Computed values

Crystal	Space group	System	Method	Remark	Result
monoclinic La$_2$YIn$_3$Te$_6$	C2/m, #12	(010) facet, t$_{film}$ = 20.0 Å	BEEF-vdW	doubtful: it includes the strain energy of another functional's geometry	surface energy σ 0.49 J/m2
tetragonal CsKPdH$_2$	I4mm, #107	(110) facet, t$_{film}$ = 9.0 Å	PBEsol	-	computed min. direct gap 1.431 eV
orthorhombic Au$_2$Cu	Pnma, #62	-	optPBE-vdW	-	DOS within ~0.4 eV of E$_F$ 0.304 states/eV per atom
YSc5S6	C2/m	-	LDA	doubtful: it includes the strain energy of another functional's geometry	ΔH$_f$ -2.15 eV/atom
tetragonal YRuGa$_5$	P4/mmm, #123	cobalt substituting for ruthenium (Co$_{Ru}$), 1/4 substitution	PBEsol	-	substitution energy E$_{sub}$ 0.00 eV
monoclinic InGa$_2$As$_3$	C2, #5	(100) facet, t$_{film}$ = 6.1 Å	HSE06	-	surface energy σ 0.65 J/m2
Ga2Al2AsSb3	P-4m2	Zn substituting for Ga, 1 in 8	BEEF-vdW	-	substitution energy E$_{sub}$ 0.44 eV
LaRhBN	P4/nmm	(001) surface, 14.9 Å film	r2SCAN+SOC	-	DOS within ~0.2 eV of E$_F$ 0.223 states/eV per atom